Calculated properties

PBEsol (partly with r²SCAN force constants) + T-matrix and Boltzmann transport predicts that a S substitutional (SSi) in Si (silicon) (neutral, 1e20 defects/cm³) (remark: the same calculation in r2SCAN missed its lab check; rough, as its electronic state depends on the k-points; the force constants are rough; sensitive to a small gap between the defect's levels) has a reduction of the lattice thermal conductivity at 300 K of 58 % and an added thermal resistivity at 300 K of 10 m K/kW.
r²SCAN + T-matrix and Boltzmann transport predicts that the C interstitial (C_i) in GaP (gallium(III) phosphide) (charge +1, 1 unpaired electron, no free-carrier scattering, 1e20 defects/cm³) (remark: this method missed its lab check on dopants that give free carriers; the defect's scattering is probably a little low; leaves out scattering by the defect's spin or reorientation) has a reduction of the lattice thermal conductivity at 300 K of 65 % and an added thermal resistivity at 300 K of 18 m K/kW.
PBEsol (partly with r²SCAN force constants) + T-matrix and Boltzmann transport gives Nb on Ga's site in wurtzite GaN (P63mc) (charge +1, 1 unpaired electron, no free-carrier scattering, 1e20 defects/cm³, averaged over directions) (remark: the same calculation in r2SCAN missed its lab check on dopants that give free carriers; the defect's scattering is probably a little low; leaves out scattering by the defect's spin or reorientation; from a small supercell, whose images affect the defect strongly; sensitive to a small gap between the defect's levels) a reduction of the lattice thermal conductivity at 300 K of 54 % and an added thermal resistivity at 300 K of 5.2 m K/kW.
r²SCAN + T-matrix and Boltzmann transport predicts that interstitial Al in zinc-blende InP (F-43m) (charge +2, 1 unpaired electron, no free-carrier scattering, 1e20 defects/cm³) (remark: this method missed its lab check on dopants that give free carriers; the defect's scattering is probably a little low; leaves out scattering by the defect's spin or reorientation) has a reduction of the lattice thermal conductivity at 300 K of 59 % and an added thermal resistivity at 300 K of 22 m K/kW.
r²SCAN + T-matrix and Boltzmann transport predicts that a Pd-on-C substitution (PdC) in 4H-silicon carbide (4H polytype, hexagonal (h) C site, neutral, 1e20 defects/cm³, averaged over directions) (remark: this method missed its lab check) has a reduction of the lattice thermal conductivity at 300 K of 68 % and an added thermal resistivity at 300 K of 5.0 m K/kW.
HSE06 (partly with r²SCAN force constants) + T-matrix and Boltzmann transport gives the Mg interstitial (Mg_i) in zincblende aluminium phosphide (charge +2, no free-carrier scattering, 1e20 defects/cm³) (remark: the same calculation in r2SCAN missed its lab check on dopants that give free carriers; the defect's scattering is probably a little low) a reduction of the lattice thermal conductivity at 300 K of 40 % and an added thermal resistivity at 300 K of 6.3 m K/kW.
HSE06 (partly with r²SCAN force constants) + T-matrix and Boltzmann transport gives Ir on Ga's site in beta-Ga2O3 (C2/m) (octahedral Ga site, neutral, 1e20 defects/cm³, averaged over directions) (remark: the same calculation in r2SCAN missed its lab check; probably a little high, from the phonon mesh) a reduction of the lattice thermal conductivity at 300 K of 8.5 % and an added thermal resistivity at 300 K of 5.7 m K/kW.
r²SCAN + T-matrix and Boltzmann transport gives a Pt-on-Ga substitution (PtGa) in ZnInGaO4 (indium gallium zinc oxide) (R3m) (ordered model, charge -1, Pt relaxed off the site, no free-carrier scattering, 1e20 defects/cm³, averaged over directions) (remark: this method missed its lab check on dopants that give free carriers; the defect's scattering is probably a little low; the real, disordered material conducts heat much less well; probably a little high, from the phonon mesh) a reduction of the lattice thermal conductivity at 300 K of 30 % and an added thermal resistivity at 300 K of 18 m K/kW.
PBEsol (partly with r²SCAN force constants) + T-matrix and Boltzmann transport predicts that a Sn-on-Sb substitution (SnSb) in GaSb (gallium antimonide) (charge -1, no free-carrier scattering, 1e20 defects/cm³) (remark: the same calculation in r2SCAN missed its lab check on dopants that give free carriers; the defect's scattering is probably a little low; the host's gap nearly or wholly closes in this functional) has a reduction of the lattice thermal conductivity at 300 K of 13 % and an added thermal resistivity at 300 K of 5.1 m K/kW.
HSE06 (partly with r²SCAN force constants) + T-matrix and Boltzmann transport predicts that a B-on-Hf substitution (BHf) in monoclinic hafnia (P21/c) (charge +3, B relaxed off the site, like an interstitial beside a vacancy, no free-carrier scattering, 1e20 defects/cm³, averaged over directions) (remark: the same calculation in r2SCAN missed its lab check on dopants that give free carriers; the defect's scattering is probably a little low; the host's anharmonic force constants fit less well than usual) has a reduction of the lattice thermal conductivity at 300 K of 31 % and an added thermal resistivity at 300 K of 34 m K/kW.
PBEsol (partly with r²SCAN force constants) + T-matrix and Boltzmann transport predicts that Cu on Zn's site in wurtzite ZnO (P63mc) (charge +1, 2 unpaired electrons, no free-carrier scattering, 1e20 defects/cm³, averaged over directions) (remark: the same calculation in r2SCAN missed its lab check on dopants that give free carriers; the defect's scattering is probably a little low; leaves out scattering by the defect's spin or reorientation; the change in the bonds probably reaches beyond the atoms calculated; from a small supercell, whose images affect the defect strongly; sensitive to a small gap between the defect's levels) has a reduction of the lattice thermal conductivity at 300 K of 22 % and an added thermal resistivity at 300 K of 6.0 m K/kW.